Simulation summary

Calculations on tetragonal CaMoTeO₆ [P4̄2₁m, no. 113] with r2SCAN yield a magnetic moment per atom of 0.00 μB/atom.

With r2SCAN, we obtain for orthorhombic ZrGa₂Ge [Cmcm, no. 63] an E_form of -0.42 eV per atom.

With r2SCAN, we obtain for the (20-1) surface of HfZr2Ni2 [C2/m] (no spin) a surface formation energy of 1.88 J m-2.

Calculations on monoclinic YTa₃O₉ [P2₁/m, no. 11] with r2SCANh yield a calculated E_gap of 4.76 eV.

Calculations on monoclinic BiP₉ [P2₁/c, no. 14] with HSE06 yield a volume per atom of 26.5 Å³ per atom.

With DD-r2SCANH with spin-orbit coupling, we obtain for rhombohedral ZnBeTe₂ [R3m, no. 160] a calculated E_gap of 2.59 eV.

With r2SCAN+rVV10, we obtain for rhombohedral Ca₂BiI [R3̄m, no. 166] a largest principal effective mass of holes of 1.80 mₑ, a VB1–VB2 splitting at the VBM of 0.00 eV, a closest approach in energy of the top valence band to the next lower band around the VBM of 0.00 eV and a magnitude of the exchange splitting of the valence band edge of 0.00 eV.

Calculations on the (101̄0) surface of trigonal LiMg₂AsI₂ [P3̄m1, no. 164] with r2SCAN+rVV10 yield a surface formation energy of 0.33 J m-2.

With r2SCAN+rVV10, we obtain for triclinic K₉HC₁₃O(OH)₈ [P1̄, no. 2] a volume per atom of 12.5 Å³ per atom.

Calculations on the (001) surface of monoclinic CsBe₈Hf₈Te₈ [P2/m, no. 10] with r2SCAN+rVV10 yield a surface formation energy of 0.17 J m-2.

Calculations on hexagonal Fe₂Al₅ [P6₃/mmc, no. 194] with r2SCAN yield a bulk modulus K of 119 GPa.

Calculations on the (0001) surface of trigonal Li₂Sc₂Zr₅N₈ [P3̄m1, no. 164] with r2SCAN yield a surface formation energy of 0.54 J m-2.